First-principles data

compound & space group & functional & bulk modulus [GPa] \\
\hline
trigonal RbZnSbCl₆ & P312 & PET-OMAD-S+D3(BJ) (machine-learned potential) & 18 \\